Calculated properties

According to DFT-LDA, rhombohedral MoSeTe (#160) (strained +1.5% in shear between [1-100] and [0001]) (remark: doubtful) has an average electron effective mass of 0.52 m_0.
According to r²SCAN, trigonal AlGa2As3 (#156) has a calculated density of 4.749 g cm⁻³, a mean nearest-neighbour (NN) spacing of 2.454 Å, a unit-cell parameter a of 4.010 Å, a unit-cell edge length c of 9.821 Å and an average distance from the Al site to its 4 nearest neighbors of 2.454 Å.
According to PET-MAD-S 1.6 (machine-learned potential), rhombohedral BaHgF4 (#166) has a K0 of 72 GPa.
At the GGA-PBE level, hexagonal Sc2In (#194) (+1% biaxial strain parallel to (11-20)) shows a density of states N(E) averaged over approximately EF ± 0.2 eV of 1.370 states/eV per atom, a strain energy per atom of 1.907 meV atom⁻¹ and an average in-plane stress (tensile positive) of 1.137 GPa.
At the PET-OMAD-S (machine-learned potential) level, trigonal In2NP (#156) shows a frequency of the lowest Γ-point optical mode (negative values denote imaginary frequencies) of 60.31 cm-1.
According to r²SCAN, CdZnS2 (P3m1) (-4.5% biaxial strain in the (0001) plane) (remark: without LO-TO splitting) has a highest optical phonon frequency at Γ of 365 cm-1.
At the r²SCAN level, Y2HfTiO7 (Cm) (at 2.5 GPa) shows an average electron effective mass of 2.53 m_0.
At the MS2 level, 4H-germanium shows a computed Eg (direct) of 0.243 eV.